compound & symmetry & theory & formation energy [eV per atom] \\
\hline
AlGa$_{2}$InP$_{4}$ & #25 & DFT-r2SCAN & -0.53 \\